Computed values

## dried amorphous SiO2, with strained, exposed Si and 1.4 free OH per nm², surface O atom (bonded to Si, and to Hf of the adsorbate; 0.9 Å below the adsorbate-free surface's top heavy atom; one of 2 alike) beside reacted HfBr4 (split into Br3Hf (on O and Si) and Br (on Si)), coverage 0.69 per nm²
HSE06 ΔSCF on r2SCAN+rVV10 geometries results
remark: its lab check passed, but had no case like this; one small patch, and a learned potential made the glass; the surface is metastable, as it has a lower form; other products may be lower
O 1s binding energy (referenced to the vacuum level of the adsorbate-free surface, calibrated to one measured line): 536.84 eV
O 1s core-level shift with respect to the substrate line: -1.32 eV

## W(110)/monoclinic HfO2(010)/W(110) with an excess of 5.6 O atoms nm⁻², O atom (bonded to 2 Hf at 2.00 to 2.06 Å and 1 W at 2.01 Å; 1.9 Å into the monoclinic HfO2(010) from the electrode's outer plane) in a stack
LAK ΔSCF on r2SCAN geometries results
remark: atoms' shifts narrowly missed their lab check; one small model of the interface; the oxide's binding energies are probably too high
BE(O 1s) from the Fermi level after calibration against a single measured line: 530.29 eV